Calculations on the (110) face of AlCuRhSc (F-43m) (6.5 Å thick layer) with LDA (remark: doubtful: it includes the strain energy of another functional's geometry) yield a surface energy γ of 1.64 J m⁻².
With HSE06, we obtain for the (110) surface of BeGeN2 (I-42d) (5.9 Å film) a surface energy γ of 2.24 J m⁻².
With LDA, we obtain for the (100) surface of GeSiC (I41md) (10.0 Å film) (remark: doubtful: it includes the strain energy of another functional's geometry) a surface energy γ of 1.40 J m⁻².
With LDA, we obtain for the (010) face of CuCa2Ge2 (C2/m) (4.3 Å thick layer) (remark: doubtful: it includes the strain energy of another functional's geometry) a surface energy γ of 1.15 J m⁻².
Calculations on the (110) face of AlCuPtMn (F-43m) (10.6 Å thick layer) with HSE06 (remark: doubtful: it includes the strain energy of another functional's geometry) yield a surface energy γ of 1.33 J m⁻².
Calculations on the (101) surface of Cs2VCl4Br2 (I4/mmm) (11.9 Å film) with LDA (remark: doubtful: it includes the strain energy of another functional's geometry) yield a surface energy γ of 0.13 J m⁻².
With PBEsol, we obtain for the (100) face of CdK2SbH (P2_1/m) (14.1 Å thick layer) a surface energy γ of 0.16 J m⁻².
Calculations on the (110) surface of Sc4PtIn3 (P4/mmm) (6.8 Å film) with AM05 (remark: doubtful: it includes the strain energy of another functional's geometry) yield a surface energy γ of 1.21 J m⁻².
With r2SCAN, we obtain for the (100) face of Al3Ni5 (Pbam) (12.4 Å thick layer) a surface energy γ of 2.38 J m⁻².
With PBEsol, we obtain for the (010) face of titanium orthosilicate (TiSiO4) (P2_1/c) (8.8 Å thick layer) a surface energy γ of 0.87 J m⁻².
With r2SCAN, we obtain for the (010) face of InAg2Se2S (Cc) (12.5 Å thick layer) a surface energy γ of 0.41 J m⁻².
Calculations on the (110) face of SnCu2Tl2Se4 (Fmm2) (4.0 Å thick layer) with SOGGA (remark: doubtful: it includes the strain energy of another functional's geometry) yield a surface energy γ of 0.28 J m⁻².
With PBEsol, we obtain for the (110) face of PtRb2H6 (Fm-3m) (8.9 Å thick layer) a surface energy γ of 0.20 J m⁻².
With PBEsol, we obtain for the (010) surface of InSeO3F (P21/m) (10.2 Å film) a surface energy γ of 0.31 J m⁻².
With HSEsol, we obtain for the (110) face of Ir4Mg (I4/m) (12.9 Å thick layer) (remark: doubtful: it includes the strain energy of another functional's geometry) a surface energy γ of 3.62 J m⁻².
With TPSS, we obtain for the (010) surface of RbK2Cl3 (Immm) (6.4 Å film) (remark: doubtful: it includes the strain energy of another functional's geometry) a surface energy γ of 0.08 J m⁻².
With Stillinger-Weber (force field), we obtain for the (100) surface of Cd2HgTe3 (Pmn21) (9.2 Å film) a surface energy γ of 0.53 J m⁻².
Calculations on the (11-20) face of VNb2TaN4 (P-6m2) (7.2 Å thick layer) with PBEsol yield a surface energy γ of 3.17 J m⁻².
With r2SCAN, we obtain for the (010) face of NiRu4 (Immm) (5.5 Å thick layer) a surface energy γ of 3.19 J m⁻².
With PBEsol, we obtain for the (100) face of Al2Ni2Y (I4/mmm) (5.9 Å thick layer) a surface energy γ of 1.69 J m⁻².
With PET-MAD-S 1.6 (machine-learned potential), we obtain for the (100) face of ZnPt2ScSr (I-4m2) (4.2 Å thick layer) a surface energy γ of 1.09 J m⁻².
With HISS, we obtain for the (001) face of Rh4YGe2 (P4_2/mnm) (9.6 Å thick layer) (remark: doubtful: it includes the strain energy of another functional's geometry) a surface energy γ of 2.17 J m⁻².
With r2SCAN, we obtain for the (100) face of Ni2RhIr (I-4m2) (3.6 Å thick layer) a surface energy γ of 2.65 J m⁻².
With HSE06, we obtain for the (001) surface of YIr4Ge6 (I-42m) (8.9 Å film) (remark: doubtful: it includes the strain energy of another functional's geometry) a surface energy γ of 1.35 J m⁻².